{"compound": "copper(I) hexafluoroarsenate (CuAsF₆)", "space_group": "C2/m", "method": "r2SCAN meta-GGA", "net spin moment [Bohr magnetons per atom]": 0.00}
{"compound": "Eu₃GaO", "space_group": "Cmcm", "method": "r2SCAN meta-GGA", "net spin moment [Bohr magnetons per atom]": 0.00}